{"formula": "calcium molybdate", "sg": "I4_1/a, tetragonal", "case": "(001) surface plane, 8.3 Å thick film", "xc": "LDA", "CBM depth below vacuum [eV]": 4.3}
{"formula": "ScCuS2", "sg": "P3m1", "case": "(11-20) surface, 7.4 Å film", "xc": "PBE", "CBM depth below vacuum [eV]": 3.6}
{"formula": "MgGeO2", "sg": "Pnma, orthorhombic", "case": "(001) surface plane, 10.1 Å thick film", "xc": "LDA", "CBM depth below vacuum [eV]": 3.9}
{"formula": "ordered Sn0.5Ge0.5O2", "sg": "P-42_1m, tetragonal", "case": "(100) surface plane, 9.2 Å thick film", "xc": "HSE06@PBE", "CBM depth below vacuum [eV]": 6.1}
{"formula": "diamond cubic silicon", "sg": "Fd-3m, cubic", "case": "(111) surface plane, 12.6 Å slab, dangling bonds saturated with H", "xc": "HSEsol", "CBM depth below vacuum [eV]": 3.6}
{"formula": "CaCd2As2", "sg": "P-3m1, trigonal", "case": "(11-20) surface plane, 6.7 Å thick film", "xc": "PW91", "CBM depth below vacuum [eV]": 4.2}
{"formula": "ordered In0.2Ga0.8P", "sg": "Imm2, orthorhombic", "case": "(100) surface plane, 7.9 Å thick film", "xc": "HSE06@PBE", "CBM depth below vacuum [eV]": 3.8}
{"formula": "alpha-Al2O3", "sg": "R-3c", "case": "(0001) surface, 10.8 Å film", "experimental value": "Al2O3 (phase not stated): electron affinity = 1 eV", "xc": "PBEsol", "CBM depth below vacuum [eV]": 1.8}
{"formula": "BiSbSe2Te", "sg": "R3m, rhombohedral", "case": "two-dimensional (2D) nanosheet, 1-layer-thick film", "xc": "r2SCAN+D3(BJ)", "CBM depth below vacuum [eV]": 4.6}
{"formula": "wurtzite mercury telluride", "case": "(10-10) surface plane, 4.0 Å thick film", "experimental value": "HgTe (F-43m): electron affinity = 5.5 eV", "xc": "PBEsol", "CBM depth below vacuum [eV]": 4.0}
{"formula": "germanium-I", "case": "(001) surface plane, 8.5 Å slab, dangling bonds saturated with H", "xc": "LDA", "CBM depth below vacuum [eV]": 3.2}
{"formula": "GeSiCSn", "sg": "P3m1, trigonal", "case": "(11-20) surface plane, 7.4 Å thick film", "xc": "PBEsol", "CBM depth below vacuum [eV]": 4.3}